First-principles data

| formula | space group | theory | ΔE_f [eV per atom] | measured |
|---|---|---|---|---|
| BiDySe3 | Pnma | r²SCAN+rVV10 | -1.26 | - |
| AuHgK | C2/m | r2SCAN meta-GGA | -0.33 | - |
| SrPdGa3 | Cmcm | DFT (PBEsol) | -0.64 | - |
| SrGeTeO6 | P312 | HSE06+D3 | -1.93 | - |
| Ag3Rh2IrS6 | C2/m | r2SCAN meta-GGA | -0.44 | - |
| PtSbSn | P2/m | DFT (PBEsol) | -0.45 | - |
| N4Y3Zr2 | P-3m1 | r²SCAN+D4 | -1.79 | - |
| BaSi2O5 | C2/c | r2SCAN meta-GGA | -3.17 | BaSi2O5 (Pnma): formation enthalpy -585.5 kcal/mol (298 K) |